Computed values

Formula	Symmetry	Case	Theory	Remark	Result
SnGeSi14C4	Pm	-	rSCAN	doubtful: it includes the strain energy of another functional's geometry	enthalpy of formation 0.32 eV/atom
Sc2Hf2Co3	R-3m	(10-11) surface, 11.2 Å film	r²SCAN+rVV10	-	N(E) within ~0.2 eV of EF 0.614 states/eV per atom
HfZrS2Te2	P2/m	sheet, 2 layers	rVV10	-	calculated bandgap energy 0.00 eV
tetragonal Nb7Ru	No. 139	(100) surface, 6.9 Å thin film	DFT-PBEsol	-	workfunction 4.62 eV
monoclinic RbAgZnSe2	No. 12	Ni incorporated on the Ag sublattice (NiAg), site fraction 1/6	PET-OMat-S (machine-learned potential)	-	substitutional energy 0.99 eV
trigonal Hf5TiC3N3	No. 156	B incorporated on the N sublattice (BN) (site 2 of 3), site fraction 1/9	DFT-PBEsol	-	N(E) within ~0.4 eV of EF 0.234 states/eV per atom
monoclinic Ca2Pd2Ga	No. 15	(010) surface, 11.3 Å thin film	DFT-PBEsol	-	workfunction 3.29 eV
orthorhombic LaCoO3	No. 62	Cl incorporated on the O sublattice (ClO) (site 1 of 2), 8.33% Cl substitution	vdW-DF-cx	-	N(E) within ~0.4 eV of EF 0.596 states/eV per atom; spin polarisation near the Fermi level -45.39 %; net spin magnetic moment per cell 5.268 Bohr magnetons; largest on-site spin moment 1.911 Bohr magnetons
In3P2As	P63mc	(10-10) surface, 3.6 Å film	hybrid DFT (HSE06)	-	E_vac − E_CBM 3.26 eV
orthorhombic Ir5Pt	No. 65	(010) surface, 11.6 Å thin film	DFT-PBEsol	-	γ_surf 3.51 J m-2
monoclinic Sc5SeS5	No. 12	(100) surface, 16.4 Å thin film	DFT (r2SCAN)	-	N(E) within ~0.2 eV of EF 0.362 states/eV per atom
hexagonal Fe3Co7	No. 187	-	DFT (r2SCAN)	-	N(E) within ~0.4 eV of EF 0.981 states/eV per atom; spin polarisation near the Fermi level -73.19 %; largest on-site spin moment 2.555 Bohr magnetons